{"formula": "orthorhombic Rb2Ag2SnSe4", "sg": "C222", "xc": "r2SCAN", "calculated lowest direct band-gap energy E_dir [eV]": 1.134}
{"formula": "trigonal CdBi2O6", "sg": "P-31m", "xc": "HSE06", "calculated lowest direct band-gap energy E_dir [eV]": 1.514}
{"formula": "orthorhombic C2N2S", "sg": "Pbca", "case": "under biaxial strain of +3% in the (100) plane", "xc": "GW (G0W0@PBE)", "calculated lowest direct band-gap energy E_dir [eV]": 6.960}
{"formula": "rhombohedral C5N4", "sg": "R3c", "case": "[1-100]–[11-20] shear strain: +4.5%", "xc": "HSE06+D3", "calculated lowest direct band-gap energy E_dir [eV]": 7.606, "strain energy [meV/atom]": 0.753, "shearing stress (τ) [GPa]": 0.317}